First-principles data

| crystal | symmetry | case | theory | density of states within about 0.4 eV of the Fermi level [states/eV per atom] |
|---|---|---|---|---|
| YHg | Pm-3m | neutral V_Hg defect, 32-atom cell | PBEsol | 1.011 |
| WMo3Se3Te5 | Pm | neutral V_Te defect (site 3 of 5), 24-atom cell | r2SCAN+rVV10 | 0.356 |
| InGaAlBSb4 | Cm | - | r²SCAN | 0.076 |
| ZrTiSi4 | P21/m | Ta_Zr defect, 1 in 4 | PBEsol | 0.319 |
| Sc3TiN4 | Pm-3m | In_Ti defect, 1 in 4 | PBE | 0.181 |
| Ni3InBi | P-6m2 | - | PBE | 0.694 |
| Sc3B5As8 | Pm | C_As defect (site 8 of 8), 1 in 16 | r²SCAN | 0.296 |
| CaPd2Ge2 | I4/mmm | Sn_Ge defect, 1 in 10 | LDA | 0.491 |
| Si3C | R3m | B_C defect, 25% B | GFN1-xTB (tight binding) | 0.182 |
| RuNiCu2Al4 | Cmmm | - | rSCAN | 0.360 |
| TiVC2 | P4/mmm | neutral v_C defect (next to 4 Ti and 2 V), 32-atom cell | PBEsol | 0.385 |
| LiPt2 | Fd-3m | Mg_Li defect, 1 in 8 | PBE | 0.365 |